Relaxed structures from a DFT study of Os on Zn's site in ZnO (P63mc)

They can include metastable forms and reference structures, such as a clean host or a free molecule. Learned potentials proposed many of the starting structures, and made any amorphous part.

A periodic cell (O150OsZn149, charge +3, net moment 1 μB), relaxed in r2SCAN:
300
Lattice="16.1778 0 0 -8.0889 14.0103 0 0 0 15.6339" pbc="T T T"
Zn 0.003 1.87 0.02
Zn 3.261 1.882 0.042
Zn 6.472 1.869 0
Zn 9.684 1.88 0.036
Zn 12.946 1.867 0.005
Zn 1.643 4.686 0.042
Zn 4.86 4.675 0.001
Zn 8.083 4.674 0
Zn 11.301 4.682 0.032
Zn -3.24 7.478 0
Zn 0 7.478 0.001
Zn 3.236 7.473 0
Zn 6.471 7.466 0
Zn 4.852 10.249 0.036
Zn 8.087 10.249 0.032
Zn -4.851 10.268 0
Zn 1.612 10.268 0.001
Zn -3.231 13.074 0.001
Zn -0.008 13.075 0.001
Zn 6.472 13.081 0.005
Zn -1.624 4.7 0.063
Zn -6.448 13.057 0.063
Zn 3.206 13.059 0.063
O -0.028 1.852 1.98
O 3.23 1.87 2.002
O 6.47 1.867 1.972
O 9.709 1.87 1.997
O 12.97 1.852 1.972
O -1.618 4.669 2.016
O 1.616 4.665 2.002
O 4.852 4.67 1.973
O 8.089 4.67 1.972
O 11.324 4.665 1.994
O -3.236 7.47 1.971
O -0.002 7.47 1.972
O 3.233 7.473 1.972
O 6.47 7.473 1.972
O 9.707 7.473 1.97
O -4.856 10.275 1.971
O -1.619 10.274 1.965
O 1.618 10.275 1.973
O 4.856 10.276 1.997
O 8.084 10.277 1.994
O -6.473 13.077 2.016
O -3.239 13.077 1.972
O 0 13.077 1.973
O 3.233 13.075 2.017
O 6.471 13.109 1.972
Zn 1.619 0.937 2.622
Zn 4.861 0.929 2.612
Zn 8.082 0.93 2.611
Zn 11.322 0.938 2.613
Zn 0.003 3.737 2.622
Zn 3.247 3.743 2.624
Zn 6.471 3.736 2.602
Zn 9.695 3.743 2.621
Zn 12.935 3.734 2.614
Zn 1.617 6.548 2.612
Zn 4.853 6.539 2.602
Zn 8.088 6.538 2.601
Zn 11.323 6.545 2.609
Zn -1.619 6.556 2.619
Zn -3.235 9.341 2.598
Zn -0.004 9.342 2.6
Zn 3.228 9.337 2.611
Zn 6.471 9.327 2.621
Zn 9.712 9.336 2.609
Zn -4.839 12.133 2.619
Zn -1.619 12.139 2.6
Zn 1.601 12.133 2.62
Zn 4.855 12.139 2.613
Zn 8.083 12.138 2.614
Zn 14.557 0.933 2.695
O 1.622 0.934 4.604
O 4.857 0.93 4.586
O 8.086 0.93 4.585
O 11.318 0.933 4.594
O 0.001 3.741 4.604
O 3.236 3.737 4.596
O 6.471 3.735 4.577
O 9.706 3.736 4.594
O 12.939 3.742 4.595
O -1.619 6.545 4.592
O 1.616 6.544 4.586
O 4.852 6.539 4.577
O 8.088 6.538 4.576
O 11.325 6.542 4.583
O -3.235 9.341 4.574
O -0.002 9.341 4.575
O 3.23 9.34 4.585
O 6.47 9.34 4.594
O 9.71 9.339 4.583
O -4.849 12.139 4.592
O -1.619 12.141 4.575
O 1.612 12.139 4.593
O 4.849 12.138 4.594
O 8.092 12.137 4.595
O 14.561 0.935 4.702
Zn 0.051 1.898 5.214
Zn 3.258 1.872 5.21
Zn 6.472 1.872 5.206
Zn 9.687 1.871 5.21
Zn 12.887 1.899 5.204
Zn -1.622 4.688 5.207
Zn 1.632 4.688 5.21
Zn 4.862 4.675 5.207
Zn 8.082 4.674 5.206
Zn 11.31 4.686 5.211
Zn -3.239 7.481 5.209
Zn 0.001 7.482 5.21
Zn 3.239 7.472 5.206
Zn 6.471 7.465 5.206
Zn 9.702 7.47 5.204
Zn -4.848 10.267 5.209
Zn -1.619 10.274 5.201
Zn 1.61 10.268 5.21
Zn 4.846 10.256 5.21
Zn 8.095 10.255 5.211
Zn 6.47 13.014 5.204
Zn -6.458 13.064 5.207
Zn -3.227 13.073 5.21
Zn -0.009 13.073 5.21
Zn 3.221 13.068 5.207
O 3.245 1.872 7.194
O 6.473 1.872 7.185
O 9.703 1.87 7.193
O 12.922 1.88 7.239
O -1.623 4.675 7.195
O 1.626 4.677 7.194
O 4.856 4.672 7.186
O 8.087 4.671 7.184
O 11.318 4.673 7.194
O -3.239 7.473 7.188
O 0.001 7.473 7.19
O 3.24 7.472 7.185
O 6.471 7.47 7.184
O 9.702 7.47 7.183
O -4.855 10.271 7.188
O -1.619 10.274 7.181
O 1.617 10.273 7.189
O 4.853 10.27 7.193
O 8.088 10.268 7.194
O -6.469 13.07 7.195
O -3.235 13.077 7.19
O -0.002 13.077 7.189
O 3.233 13.075 7.195
O 6.471 13.053 7.239
O 0.019 1.879 7.263
Zn 14.555 0.932 7.386
Zn 1.673 0.91 7.801
Zn 4.87 0.931 7.808
Zn 8.078 0.931 7.807
Zn 11.281 0.917 7.813
Zn 3.249 3.744 7.808
Zn 6.472 3.739 7.807
Zn 9.694 3.742 7.808
Zn 0.006 3.797 7.801
Zn 12.932 3.781 7.814
Zn 4.856 6.538 7.807
Zn 8.086 6.537 7.806
Zn 11.318 6.55 7.806
Zn -1.62 6.56 7.809
Zn 1.623 6.554 7.808
Zn -3.232 9.343 7.806
Zn -0.005 9.343 7.807
Zn 3.228 9.333 7.807
Zn 6.469 9.327 7.808
Zn 9.713 9.33 7.806
Zn -4.836 12.13 7.809
Zn -1.618 12.137 7.807
Zn 1.601 12.133 7.808
Zn 4.816 12.114 7.813
Zn 8.122 12.112 7.814
O 1.628 0.918 9.809
O 4.856 0.93 9.791
O 8.089 0.929 9.79
O 11.323 0.921 9.812
O 3.23 3.733 9.794
O 6.47 3.736 9.787
O 9.71 3.731 9.793
O 12.949 3.743 9.813
O -0.01 3.754 9.809
O -1.619 6.542 9.795
O 1.615 6.543 9.791
O 4.852 6.538 9.787
O 8.088 6.538 9.786
O 11.326 6.54 9.789
O -3.234 9.341 9.787
O -0.004 9.341 9.788
O 3.231 9.344 9.79
O 6.468 9.346 9.793
O 9.709 9.341 9.789
O -4.851 12.14 9.795
O -1.619 12.139 9.788
O 1.614 12.141 9.794
O 4.841 12.148 9.812
O 8.098 12.146 9.813
Zn 0.075 1.912 10.232
Zn 3.271 1.878 10.413
Zn 6.474 1.872 10.406
Zn 9.678 1.875 10.413
Zn 12.851 1.918 10.356
Zn -1.624 4.706 10.43
Zn 1.644 4.696 10.413
Zn 4.86 4.675 10.41
Zn 8.083 4.674 10.409
Zn 11.299 4.692 10.411
Zn -3.241 7.483 10.41
Zn 0.001 7.483 10.412
Zn 3.24 7.473 10.406
Zn 6.471 7.466 10.409
Zn 9.701 7.47 10.406
Zn 4.844 10.246 10.414
Zn 8.095 10.242 10.411
Zn -4.847 10.265 10.41
Zn -1.619 10.274 10.413
Zn 1.609 10.268 10.411
Zn 6.469 12.973 10.356
Zn -6.443 13.054 10.43
Zn -3.226 13.073 10.412
Zn -0.011 13.073 10.411
Zn 3.204 13.059 10.432
O 14.579 0.945 10.624
O 3.241 1.878 12.396
O 6.478 1.878 12.386
O 9.72 1.873 12.397
O -1.622 4.65 12.415
O 1.629 4.67 12.396
O 4.855 4.671 12.389
O 8.091 4.67 12.388
O 11.323 4.657 12.394
O -3.245 7.464 12.391
O 0.003 7.462 12.394
O 3.247 7.474 12.386
O 6.472 7.475 12.388
O 9.698 7.468 12.386
O -4.865 10.271 12.391
O -1.621 10.273 12.393
O 1.624 10.271 12.393
O 4.864 10.284 12.397
O 8.076 10.28 12.394
O -6.491 13.083 12.415
O -3.243 13.085 12.394
O 0 13.084 12.393
O 3.242 13.081 12.416
O 12.965 1.827 12.528
O 6.446 13.117 12.528
O 0.002 1.87 12.578
Os 14.618 0.968 12.716
Zn 4.888 0.937 13.028
Zn 8.073 0.937 13.027
Zn 6.473 3.745 13.024
Zn 9.686 3.745 13.039
Zn 3.26 3.751 13.044
Zn 4.861 6.536 13.024
Zn 8.082 6.535 13.023
Zn -1.624 6.579 13.03
Zn 1.637 6.568 13.028
Zn 11.308 6.552 13.026
Zn -3.237 9.34 13.019
Zn -0.004 9.34 13.02
Zn 3.229 9.326 13.027
Zn 6.468 9.318 13.039
Zn 9.71 9.32 13.026
Zn -4.822 12.117 13.03
Zn -1.62 12.14 13.02
Zn 1.58 12.121 13.032
Zn 1.811 0.853 13.139
Zn 11.182 0.868 13.13
Zn 0.026 3.945 13.139
Zn 12.917 3.878 13.12
Zn 8.199 12.05 13.12
Zn 4.724 12.052 13.131
O 14.557 0.933 14.756
O 4.845 0.936 15
O 8.095 0.935 14.999
O 3.229 3.733 15.011
O 6.47 3.734 14.998
O 9.711 3.732 15.007
O 12.949 3.734 15.046
O -1.619 6.531 14.999
O 1.615 6.531 15
O 4.85 6.539 14.998
O 8.089 6.539 14.997
O 11.325 6.53 14.997
O -3.239 9.339 14.993
O 0 9.338 14.993
O 3.239 9.346 14.999
O 6.469 9.347 15.007
O 9.7 9.346 14.997
O -4.861 12.146 14.999
O -1.62 12.144 14.993
O 1.62 12.144 15.001
O 8.09 12.15 15.046
O 1.613 0.928 15.056
O 11.329 0.926 15.057
O -0.008 3.735 15.056
O 4.848 12.151 15.057
Zn 9.705 7.472 15.632
Zn -1.619 10.274 15.626

A periodic cell (O150OsZn149, charge +2), relaxed in r2SCAN:
300
Lattice="16.1778 0 0 -8.0889 14.0103 0 0 0 15.6339" pbc="T T T"
Zn 3.25 1.878 0.027
Zn 6.47 1.869 0
Zn 9.691 1.878 0.027
Zn -1.618 4.691 0.045
Zn 1.633 4.678 0.027
Zn 4.857 4.673 0.001
Zn 8.084 4.673 0.001
Zn 11.308 4.678 0.027
Zn -3.238 7.476 0
Zn 0.001 7.476 0
Zn 3.236 7.472 0
Zn 6.471 7.467 0.001
Zn 9.705 7.472 0
Zn -4.851 10.271 0
Zn 1.615 10.271 0
Zn 4.854 10.257 0.027
Zn 8.087 10.257 0.027
Zn -6.453 13.066 0.045
Zn -3.232 13.076 0
Zn -0.005 13.076 0
Zn 3.217 13.066 0.045
O -0.022 1.856 1.971
O 3.234 1.87 1.994
O 6.47 1.867 1.974
O 9.707 1.87 1.994
O 12.963 1.856 1.971
O -1.618 4.672 2.007
O 1.618 4.668 1.994
O 4.853 4.67 1.975
O 8.088 4.67 1.975
O 11.323 4.668 1.994
O -3.236 7.472 1.974
O -0.001 7.472 1.974
O 3.234 7.473 1.974
O 6.471 7.472 1.975
O 9.707 7.473 1.974
O -4.854 10.275 1.974
O -1.618 10.274 1.969
O 1.618 10.275 1.974
O 4.855 10.274 1.994
O 8.086 10.274 1.994
O -6.47 13.076 2.007
O -3.237 13.077 1.974
O 0 13.077 1.974
O 3.234 13.076 2.007
O 6.471 13.102 1.971
Zn 1.616 0.939 2.606
Zn 4.858 0.93 2.609
Zn 8.083 0.93 2.608
Zn 11.325 0.939 2.606
Zn 0.003 3.733 2.606
Zn 3.244 3.741 2.617
Zn 6.47 3.736 2.603
Zn 9.697 3.741 2.617
Zn 12.938 3.733 2.606
Zn 1.617 6.545 2.608
Zn 4.852 6.538 2.603
Zn 8.089 6.538 2.603
Zn 11.324 6.545 2.608
Zn -1.618 6.552 2.614
Zn -3.234 9.341 2.601
Zn -0.003 9.342 2.601
Zn 3.229 9.338 2.608
Zn 6.471 9.33 2.617
Zn 9.712 9.337 2.609
Zn -4.842 12.136 2.614
Zn -1.618 12.14 2.601
Zn 1.606 12.136 2.614
Zn 4.858 12.141 2.606
Zn 8.083 12.141 2.606
Zn 14.559 0.934 2.669
O 1.622 0.934 4.59
O 4.856 0.93 4.584
O 8.085 0.93 4.584
O 11.319 0.934 4.59
O 0.002 3.741 4.59
O 3.236 3.737 4.592
O 6.47 3.736 4.58
O 9.705 3.737 4.592
O 12.939 3.741 4.59
O -1.618 6.544 4.589
O 1.616 6.543 4.584
O 4.852 6.538 4.58
O 8.089 6.538 4.58
O 11.325 6.543 4.584
O -3.235 9.341 4.578
O -0.002 9.341 4.578
O 3.23 9.339 4.584
O 6.471 9.339 4.592
O 9.711 9.339 4.584
O -4.849 12.139 4.589
O -1.618 12.141 4.578
O 1.612 12.139 4.589
O 4.85 12.138 4.59
O 8.091 12.138 4.59
O 14.559 0.934 4.674
Zn 0.042 1.893 5.2
Zn 3.251 1.871 5.207
Zn 6.471 1.871 5.207
Zn 9.69 1.871 5.208
Zn 12.899 1.893 5.2
Zn -1.618 4.683 5.203
Zn 1.627 4.683 5.208
Zn 4.858 4.673 5.209
Zn 8.083 4.673 5.209
Zn 11.314 4.683 5.207
Zn -3.237 7.479 5.211
Zn 0.001 7.479 5.211
Zn 3.237 7.471 5.207
Zn 6.471 7.466 5.209
Zn 9.704 7.471 5.207
Zn -4.848 10.27 5.211
Zn -1.618 10.274 5.205
Zn 1.612 10.27 5.211
Zn 4.847 10.259 5.207
Zn 8.094 10.259 5.207
Zn 6.47 13.027 5.2
Zn -6.46 13.07 5.203
Zn -3.23 13.074 5.211
Zn -0.007 13.074 5.211
Zn 3.224 13.07 5.203
O 0.015 1.877 7.23
O 3.241 1.872 7.189
O 6.471 1.871 7.186
O 9.7 1.871 7.189
O 12.926 1.877 7.23
O -1.618 4.673 7.188
O 1.623 4.673 7.189
O 4.855 4.671 7.187
O 8.086 4.671 7.187
O 11.318 4.673 7.189
O -3.237 7.473 7.19
O 0 7.473 7.19
O 3.238 7.471 7.186
O 6.471 7.47 7.187
O 9.703 7.471 7.186
O -4.854 10.273 7.19
O -1.618 10.274 7.184
O 1.617 10.273 7.19
O 4.853 10.268 7.189
O 8.088 10.268 7.189
O -6.469 13.075 7.188
O -3.235 13.077 7.19
O -0.001 13.077 7.19
O 3.233 13.075 7.188
O 6.47 13.058 7.23
Zn 14.559 0.934 7.447
Zn 1.656 0.919 7.811
Zn 4.862 0.933 7.81
Zn 8.079 0.933 7.81
Zn 11.285 0.919 7.811
Zn 3.244 3.741 7.811
Zn 6.471 3.738 7.811
Zn 9.697 3.741 7.811
Zn 0.006 3.778 7.811
Zn 12.935 3.778 7.811
Zn 1.621 6.547 7.81
Zn 4.854 6.537 7.811
Zn 8.087 6.537 7.811
Zn 11.32 6.547 7.81
Zn -1.618 6.552 7.812
Zn -3.233 9.342 7.811
Zn -0.004 9.342 7.811
Zn 3.229 9.333 7.81
Zn 6.471 9.33 7.811
Zn 9.712 9.333 7.81
Zn -4.842 12.136 7.812
Zn -1.618 12.139 7.811
Zn 1.606 12.136 7.812
Zn 4.82 12.116 7.811
Zn 8.121 12.116 7.811
O 1.63 0.924 9.8
O 4.856 0.931 9.791
O 8.086 0.931 9.791
O 11.311 0.924 9.8
O 3.232 3.734 9.794
O 6.471 3.736 9.79
O 9.709 3.734 9.794
O -0.003 3.752 9.799
O 12.944 3.752 9.799
O -1.618 6.539 9.795
O 1.616 6.542 9.791
O 4.852 6.538 9.79
O 8.089 6.538 9.79
O 11.325 6.542 9.791
O -3.235 9.341 9.791
O -0.002 9.341 9.791
O 3.231 9.339 9.791
O 6.471 9.344 9.794
O 9.71 9.339 9.791
O -4.853 12.142 9.795
O -1.618 12.14 9.791
O 1.617 12.142 9.795
O 4.838 12.137 9.8
O 8.103 12.137 9.799
Zn 0.084 1.917 10.362
Zn 3.261 1.874 10.417
Zn 6.471 1.871 10.413
Zn 9.68 1.874 10.417
Zn 12.858 1.917 10.362
Zn -1.618 4.691 10.43
Zn 1.636 4.69 10.417
Zn 4.858 4.673 10.414
Zn 8.084 4.673 10.414
Zn 11.305 4.69 10.417
Zn -3.237 7.479 10.415
Zn 0.001 7.479 10.415
Zn 3.238 7.471 10.413
Zn 6.471 7.467 10.414
Zn 9.703 7.471 10.413
Zn 4.845 10.249 10.417
Zn 8.096 10.249 10.417
Zn -4.848 10.27 10.415
Zn -1.618 10.274 10.417
Zn 1.612 10.27 10.415
Zn 6.471 12.979 10.362
Zn -6.453 13.066 10.43
Zn -3.23 13.074 10.415
Zn -0.007 13.074 10.415
Zn 3.217 13.066 10.43
O 14.559 0.934 10.55
O 3.23 1.873 12.399
O 6.47 1.874 12.392
O 9.711 1.873 12.399
O -1.618 4.652 12.413
O 1.618 4.663 12.399
O 4.852 4.67 12.393
O 8.089 4.67 12.393
O 11.323 4.663 12.399
O -3.24 7.466 12.396
O 0.003 7.466 12.396
O 3.24 7.469 12.392
O 6.47 7.473 12.393
O 9.701 7.469 12.392
O -4.861 10.274 12.396
O -1.618 10.274 12.396
O 1.624 10.274 12.396
O 4.859 10.277 12.399
O 8.082 10.277 12.399
O -6.487 13.085 12.413
O -3.24 13.082 12.396
O 0.003 13.083 12.396
O 3.25 13.085 12.413
O 0.019 1.879 12.478
O 12.922 1.879 12.478
O 6.47 13.054 12.478
Os 14.559 0.934 12.693
Zn 4.868 0.936 13.029
Zn 8.073 0.936 13.029
Zn 3.25 3.745 13.038
Zn 6.471 3.741 13.026
Zn 9.691 3.745 13.038
Zn 4.857 6.536 13.026
Zn 8.084 6.536 13.026
Zn -1.618 6.561 13.03
Zn 1.627 6.55 13.029
Zn 11.314 6.55 13.029
Zn -3.236 9.341 13.022
Zn -0.001 9.34 13.022
Zn 3.229 9.326 13.029
Zn 6.471 9.323 13.038
Zn 9.712 9.326 13.029
Zn -4.834 12.131 13.03
Zn -1.618 12.142 13.022
Zn 1.598 12.131 13.03
Zn 1.722 0.895 13.108
Zn 11.219 0.895 13.108
Zn 0.018 3.846 13.108
Zn 12.923 3.846 13.108
Zn 4.766 12.071 13.108
Zn 8.175 12.072 13.108
O 14.559 0.934 14.818
O 1.616 0.93 15.047
O 4.848 0.936 15.002
O 8.093 0.936 15.002
O 11.325 0.93 15.047
O -0.005 3.737 15.047
O 3.232 3.735 15.009
O 6.47 3.735 15.001
O 9.709 3.735 15.009
O 12.946 3.737 15.047
O -1.618 6.534 15.002
O 1.616 6.533 15.002
O 4.852 6.539 15.001
O 8.089 6.539 15.001
O 11.325 6.533 15.002
O -3.237 9.34 14.997
O 0.001 9.34 14.997
O 3.239 9.344 15.002
O 6.471 9.343 15.009
O 9.702 9.344 15.002
O -4.857 12.144 15.002
O -1.618 12.144 14.997
O 1.621 12.144 15.002
O 4.85 12.146 15.047
O 8.091 12.146 15.047
Zn -0.023 1.855 15.625
Zn 12.964 1.855 15.625
Zn -1.618 10.274 15.627
Zn 6.47 13.103 15.625

A periodic cell (O150OsZn149, charge +3, net moment 1 μB), relaxed in HSEsol:
300
Lattice="16.0773 0 0 -8.0386 13.9233 0 0 0 15.5023" pbc="T T T"
Zn 0.004 1.859 0.018
Zn 3.241 1.871 0.04
Zn 9.623 1.869 0.033
Zn 12.863 1.857 0.005
Zn 4.83 4.646 -0.001
Zn 1.633 4.657 0.04
Zn 11.23 4.654 0.03
Zn 0.001 7.432 -0.001
Zn 1.602 10.205 -0.001
Zn 4.822 10.184 0.033
Zn 8.037 10.184 0.03
Zn -3.21 12.993 -0.001
Zn -0.008 12.994 -0.001
Zn 6.431 12.996 0.005
Zn -1.613 4.672 0.061
Zn -6.408 12.975 0.061
Zn 3.186 12.978 0.06
O -0.028 1.841 1.966
O 12.89 1.84 1.96
O 3.211 1.858 1.987
O 6.43 1.855 1.957
O 9.648 1.859 1.982
O -1.608 4.641 2.001
O 1.607 4.637 1.987
O 4.822 4.641 1.958
O 8.038 4.641 1.957
O 11.253 4.637 1.979
O -3.216 7.423 1.956
O -0.001 7.423 1.957
O 3.213 7.426 1.957
O 6.43 7.426 1.957
O 9.647 7.426 1.956
O -4.826 10.212 1.956
O -1.609 10.21 1.951
O 1.608 10.211 1.958
O 4.826 10.211 1.982
O 8.034 10.212 1.979
O -6.432 12.995 2.001
O -3.219 12.996 1.957
O 0 12.996 1.958
O 3.213 12.994 2
O 6.43 13.028 1.96
Zn 1.611 0.93 2.597
Zn 4.831 0.923 2.588
Zn 8.031 0.924 2.587
Zn 11.25 0.932 2.588
Zn 0.003 3.715 2.597
Zn 3.227 3.72 2.601
Zn 6.431 3.713 2.578
Zn 9.635 3.719 2.597
Zn 12.854 3.713 2.589
Zn -1.609 6.516 2.596
Zn 1.607 6.508 2.588
Zn 4.823 6.498 2.578
Zn 8.038 6.498 2.577
Zn 11.253 6.505 2.585
Zn -3.214 9.283 2.575
Zn -0.004 9.284 2.576
Zn 3.207 9.279 2.587
Zn 6.43 9.269 2.597
Zn 9.652 9.278 2.585
Zn -4.808 12.057 2.596
Zn -1.609 12.064 2.576
Zn 1.591 12.057 2.596
Zn 4.824 12.062 2.588
Zn 8.035 12.061 2.589
Zn 14.467 0.927 2.673
O 4.827 0.924 4.549
O 8.035 0.924 4.548
O 6.43 3.712 4.541
O 1.606 6.504 4.549
O 4.822 6.498 4.541
O 8.038 6.498 4.54
O 11.255 6.502 4.547
O -3.215 9.283 4.538
O -0.002 9.283 4.539
O 3.21 9.282 4.548
O 9.65 9.281 4.547
O -1.609 12.065 4.539
O 1.613 0.927 4.566
O 11.246 0.926 4.556
O 0.002 3.719 4.566
O 3.216 3.714 4.56
O 9.646 3.713 4.557
O 12.858 3.72 4.556
O -1.608 6.504 4.555
O 6.43 9.282 4.557
O -4.818 12.064 4.555
O 1.602 12.064 4.556
O 4.817 12.062 4.556
O 8.043 12.06 4.556
O 14.471 0.929 4.674
Zn 0.056 1.889 5.165
Zn 3.239 1.861 5.165
Zn 6.432 1.86 5.161
Zn 9.626 1.859 5.165
Zn 12.802 1.89 5.154
Zn 4.831 4.646 5.162
Zn 8.032 4.645 5.161
Zn -1.612 4.659 5.162
Zn 1.622 4.66 5.165
Zn 11.239 4.658 5.166
Zn -3.219 7.435 5.163
Zn 0.001 7.436 5.165
Zn 3.219 7.425 5.161
Zn 6.431 7.418 5.161
Zn 9.642 7.424 5.159
Zn -4.817 10.203 5.163
Zn -1.609 10.21 5.156
Zn 1.6 10.205 5.164
Zn 4.815 10.192 5.165
Zn 8.045 10.19 5.166
Zn 6.43 12.927 5.154
Zn -6.418 12.983 5.162
Zn -3.207 12.992 5.165
Zn -0.009 12.992 5.164
Zn 3.2 12.987 5.162
O 3.224 1.86 7.136
O 6.432 1.861 7.127
O 9.643 1.858 7.135
O -1.613 4.646 7.137
O 1.615 4.647 7.136
O 4.826 4.643 7.127
O 8.037 4.642 7.126
O 11.249 4.644 7.136
O -3.219 7.427 7.13
O 0 7.426 7.131
O 3.219 7.426 7.127
O 6.431 7.424 7.126
O 9.642 7.424 7.125
O -4.825 10.208 7.13
O -1.609 10.21 7.122
O 1.607 10.209 7.131
O 4.822 10.207 7.135
O 8.038 10.205 7.136
O -6.43 12.989 7.137
O -3.215 12.996 7.131
O -0.002 12.996 7.131
O 3.214 12.995 7.137
O 0.018 1.867 7.2
O 12.841 1.869 7.175
O 6.431 12.971 7.175
Zn 14.464 0.925 7.285
Zn 1.66 0.905 7.733
Zn 4.839 0.925 7.74
Zn 8.028 0.926 7.739
Zn 11.213 0.912 7.746
Zn 3.228 3.721 7.741
Zn 6.432 3.716 7.74
Zn 9.634 3.718 7.74
Zn 0.006 3.771 7.733
Zn 12.852 3.755 7.746
Zn -1.61 6.519 7.741
Zn 1.613 6.513 7.74
Zn 4.826 6.497 7.74
Zn 8.036 6.496 7.739
Zn 11.248 6.509 7.738
Zn -3.212 9.285 7.739
Zn -0.005 9.286 7.74
Zn 3.208 9.275 7.739
Zn 6.429 9.27 7.74
Zn 9.653 9.272 7.738
Zn 4.788 12.04 7.745
Zn 8.07 12.038 7.746
Zn -4.806 12.055 7.741
Zn -1.608 12.062 7.74
Zn 1.592 12.058 7.741
O 1.614 0.913 9.728
O 4.825 0.924 9.71
O 8.039 0.924 9.709
O 11.255 0.917 9.731
O -0.01 3.726 9.728
O 3.209 3.71 9.714
O 6.43 3.712 9.707
O 9.651 3.708 9.713
O 12.869 3.717 9.733
O -1.609 6.501 9.714
O 1.605 6.502 9.71
O 4.822 6.498 9.707
O 8.038 6.497 9.706
O 11.255 6.5 9.708
O -3.214 9.284 9.707
O -0.003 9.284 9.708
O 3.212 9.286 9.709
O 6.429 9.289 9.713
O 9.648 9.283 9.709
O -4.822 12.065 9.714
O -1.609 12.064 9.708
O 1.605 12.066 9.713
O 4.814 12.074 9.731
O 8.045 12.072 9.733
Zn 0.07 1.897 10.145
Zn 3.249 1.866 10.324
Zn 6.433 1.861 10.316
Zn 9.618 1.863 10.324
Zn 12.772 1.906 10.274
Zn 4.83 4.645 10.321
Zn 8.032 4.644 10.32
Zn -1.614 4.676 10.338
Zn 1.632 4.666 10.324
Zn 11.23 4.663 10.322
Zn -3.22 7.436 10.32
Zn 0.001 7.437 10.322
Zn 3.22 7.426 10.316
Zn 6.43 7.419 10.32
Zn 9.641 7.423 10.317
Zn -4.817 10.202 10.32
Zn -1.609 10.21 10.324
Zn 1.599 10.204 10.321
Zn 4.814 10.183 10.324
Zn 8.045 10.179 10.322
Zn 6.429 12.893 10.274
Zn -6.404 12.973 10.338
Zn -3.206 12.992 10.322
Zn -0.01 12.992 10.321
Zn 3.186 12.978 10.341
O 14.487 0.939 10.552
O 3.22 1.866 12.294
O 6.438 1.866 12.284
O 9.66 1.86 12.295
O -1.612 4.625 12.311
O 1.618 4.642 12.294
O 4.824 4.642 12.287
O 8.041 4.641 12.286
O 11.253 4.629 12.292
O -3.225 7.419 12.288
O 0.004 7.417 12.291
O 3.227 7.428 12.284
O 6.431 7.428 12.286
O 9.638 7.421 12.284
O -4.835 10.206 12.288
O -1.61 10.21 12.29
O 1.614 10.207 12.29
O 4.833 10.221 12.295
O 8.027 10.216 12.292
O -6.448 13.001 12.311
O -3.222 13.004 12.291
O 0 13.003 12.29
O 3.222 12.999 12.312
O 12.894 1.815 12.427
O 6.411 13.044 12.427
O -0.012 1.85 12.483
Os 14.525 0.96 12.612
Zn 4.859 0.931 12.916
Zn 8.023 0.931 12.915
Zn 3.239 3.727 12.931
Zn 6.433 3.721 12.912
Zn 9.626 3.722 12.926
Zn -1.614 6.541 12.918
Zn 1.628 6.527 12.916
Zn 4.831 6.496 12.912
Zn 8.032 6.494 12.912
Zn 11.237 6.512 12.914
Zn -3.217 9.282 12.908
Zn -0.003 9.283 12.908
Zn 3.209 9.268 12.915
Zn 6.429 9.261 12.926
Zn 9.65 9.261 12.914
Zn -4.789 12.041 12.918
Zn 1.57 12.046 12.919
Zn -1.609 12.065 12.908
Zn 1.803 0.844 13.029
Zn 11.112 0.861 13.019
Zn 0.024 3.925 13.029
Zn 12.839 3.859 13.01
Zn 4.694 11.978 13.019
Zn 8.153 11.974 13.01
O 14.464 0.925 14.629
O 1.603 0.922 14.931
O 4.815 0.93 14.875
O 8.045 0.929 14.874
O 11.257 0.921 14.932
O -0.008 3.713 14.931
O 3.208 3.709 14.886
O 6.43 3.711 14.873
O 9.65 3.709 14.882
O 12.869 3.711 14.922
O -1.609 6.49 14.874
O 1.605 6.49 14.875
O 4.82 6.498 14.873
O 8.039 6.498 14.873
O 11.255 6.49 14.872
O -3.219 9.281 14.868
O 0 9.28 14.869
O 3.219 9.288 14.874
O 6.429 9.288 14.882
O 9.64 9.288 14.872
O -4.83 12.07 14.874
O -1.61 12.068 14.869
O 1.61 12.069 14.875
O 4.818 12.074 14.932
O 8.041 12.075 14.922
Zn 6.432 1.857 15.5
Zn 8.032 4.645 15.5
Zn -3.22 7.431 15.5
Zn 3.216 7.427 15.501
Zn 6.43 7.419 15.5
Zn 9.645 7.425 15.499
Zn -4.821 10.205 15.5
Zn -1.609 10.21 15.493
